Simulation summary

## CaO8P2Zr (space group Pnma)
r²SCAN results
hole mass (along b): 1.4 m_e
hole mass (along a): 5.1 m_e
hole mass (along c): 20 m_e

## alpha-B3NdO6
r²SCAN results
hole mass (normal to the bc plane): 1.2 m_e
hole mass (along c): 4.4 m_e
hole mass (along b): 6.2 m_e